According to HISS, MnFeNi4Ga2 (P4/mmm) (+1% uniaxial strain along [001]) (remark: doubtful: it relaxed to a cell whose proportions differ from the given one's by over 8%) has an average DOS within approximately ±0.2 eV of the Fermi level of 0.185 states/eV per atom, a spin polarisation near the Fermi level of 28.95 %, a largest atomic spin magnetic moment of 4.195 μ_B, an elastic strain energy of 0.275 meV per atom and a uniaxial stress (+ tensile, − compressive) of 1.181 GPa.

According to DFT (LDA), Zr4MoN4 (I4/m) has an average DOS within approximately ±0.2 eV of the Fermi level of 0.243 states/eV per atom.

At the DFT-PBEsol level, FeTi2Si2 (C2/m) ((001) plane strained biaxially by -3%) shows an average DOS within approximately ±0.2 eV of the Fermi level of 0.517 states/eV per atom, an elastic strain energy of 31.89 meV per atom and a mean in-plane stress (negative in compression) of -12.41 GPa.

At the vdW-DF3-opt2 level, Pd2In3 (P-3m1) shows an average DOS within approximately ±0.2 eV of the Fermi level of 0.302 states/eV per atom.

At the MS-PBEl level, Ti2GaC MAX phase (P63/mmc) (-2.4% uniaxial strain along [0001]) shows an average DOS within approximately ±0.2 eV of the Fermi level of 0.338 states/eV per atom, an elastic strain energy of 6.130 meV per atom and a uniaxial stress (+ tensile, − compressive) of -6.583 GPa.

According to DFT-PBEsol, CoNi5 (P-62m) ((0001) plane strained biaxially by +1%) has an average DOS within approximately ±0.2 eV of the Fermi level of 1.545 states/eV per atom, a spin polarisation near the Fermi level of -79.57 %, a largest atomic spin magnetic moment of 1.796 μ_B, an elastic strain energy of 2.642 meV per atom and a mean in-plane stress (negative in compression) of 4.195 GPa.

According to DFT (r2SCAN), Co2NiCu2Al5 (Cm) has an average DOS within approximately ±0.2 eV of the Fermi level of 0.506 states/eV per atom.

At the PBEsol+D3(BJ) level, CaCuOTe (P4/nmm) (remark: doubtful) shows an average DOS within approximately ±0.2 eV of the Fermi level of 0.711 states/eV per atom.

According to BEEF-vdW, BaAgPb6 (P4/mmm) has an average DOS within approximately ±0.2 eV of the Fermi level of 0.438 states/eV per atom.

According to hybrid DFT (HSE06), Sc2Co4MgZn (Amm2) has an average DOS within approximately ±0.2 eV of the Fermi level of 0.398 states/eV per atom.

At the mBEEF level, RuRh2Al3 (P-3m1) shows an average DOS within approximately ±0.2 eV of the Fermi level of 0.186 states/eV per atom.

According to hybrid DFT (HSE06), Pt2NiCoAl6 (P3m1) has an average DOS within approximately ±0.2 eV of the Fermi level of 0.265 states/eV per atom.